DFT results

Cd6S2SeTe3 in P3m1 | r²SCAN | lowest ω<sub>opt</sub>(Γ) (< 0 if imaginary): 19.09 cm-1 | average lattice thermal conductivity at room temperature: 3.347 W m⁻¹ K⁻¹ | phonon thermal conductivity perpendicular to the c-axis at room temperature: 3.529 W m⁻¹ K⁻¹ | mean phonon thermal conductivity κ<sub>ph</sub> at room temperature, excluding phonon-isotope scattering: 3.385 W m⁻¹ K⁻¹
orthorhombic WRu<sub>2</sub>Cu in Pmmm | PET-MAD-S 1.6 (machine-learned potential) | lowest ω<sub>opt</sub>(Γ) (< 0 if imaginary): 66.27 cm-1
rhombohedral Cs<sub>3</sub>AsS<sub>3</sub> in R3m | PBEsol | lowest ω<sub>opt</sub>(Γ) (< 0 if imaginary): 41.32 cm-1 | average high-frequency dielectric constant: 4.226 | static refractive index n(0) averaged over directions: 2.056 | n<sub>e</sub> − n<sub>o</sub>: -0.115
tetragonal Fr<sub>2</sub>K<sub>2</sub>OBr<sub>2</sub> in I4/mmm, with the lattice vectors of Fr<sub>2</sub>K<sub>2</sub>OI<sub>2</sub> | r²SCAN+D3(BJ)-ATM | lowest ω<sub>opt</sub>(Γ) (< 0 if imaginary): 27.22 cm-1 | average high-frequency dielectric constant: 2.736 | static refractive index n(0) averaged over directions: 1.654
Cd2Hg3Te5 in R3m | Stillinger-Weber (force field) | lowest ω<sub>opt</sub>(Γ) (< 0 if imaginary): 23.64 cm-1
monoclinic KAuCdS<sub>2</sub> in P2/c | r²SCAN | lowest ω<sub>opt</sub>(Γ) (< 0 if imaginary): 43.91 cm-1 | average high-frequency dielectric constant: 4.644 | static refractive index n(0) averaged over directions: 2.155
orthorhombic Nb<sub>2</sub>Ir<sub>3</sub> in Immm | r²SCAN | lowest ω<sub>opt</sub>(Γ) (< 0 if imaginary): 87.67 cm-1
ZrCuAl2 in P4/mmm | LDA | lowest ω<sub>opt</sub>(Γ) (< 0 if imaginary): 112.8 cm-1
SrGeF6 in Fm-3m | PBEsol | lowest ω<sub>opt</sub>(Γ) (< 0 if imaginary): -30.29 cm-1 | average high-frequency dielectric constant: 1.866 | static refractive index n(0) averaged over directions: 1.366 | n<sub>e</sub> − n<sub>o</sub>: 0.000
tetragonal Li<sub>3</sub>BN<sub>2</sub> in P4<sub>2</sub>/mnm, at a pressure of 10 GPa | PBEsol | lowest ω<sub>opt</sub>(Γ) (< 0 if imaginary): 119.0 cm-1
tetragonal IrIn<sub>6</sub> in P4/mmm | HSE06 | lowest ω<sub>opt</sub>(Γ) (< 0 if imaginary): 30.91 cm-1
cubic TiNiCuAl in F-43m, +1% isotropic strain within the (001) plane | HSE12s | lowest ω<sub>opt</sub>(Γ) (< 0 if imaginary): 129.6 cm-1
tetragonal Sc<sub>3</sub>Li<sub>2</sub>Zn in P4/mmm | HSE06 | lowest ω<sub>opt</sub>(Γ) (< 0 if imaginary): 79.78 cm-1
tetragonal CdSnZn<sub>2</sub>Te<sub>4</sub> in I-4 | PET-OMat-S (machine-learned potential) | lowest ω<sub>opt</sub>(Γ) (< 0 if imaginary): 44.45 cm-1
rhombohedral SrCa<sub>3</sub>Ag<sub>6</sub>Ga<sub>2</sub> in R3m | r²SCAN | lowest ω<sub>opt</sub>(Γ) (< 0 if imaginary): 52.34 cm-1
hexagonal SrHSI in P6<sub>3</sub>mc | PET-OMat-S (machine-learned potential) | lowest ω<sub>opt</sub>(Γ) (< 0 if imaginary): 40.98 cm-1